Calculated properties

Crystal & Space group & Case & Method & Enthalpy of dissolution per Dy atom [eV] & Enthalpy of dissolution per Dy atom at saturation [eV] & Dy impurity relaxation volume Ω_rel [Å³] \\
\hline
Hf6CN2 & P-31m & dilute Dy solute & DFT-r2SCAN & 0.79 & 0.93 & 5.2 \\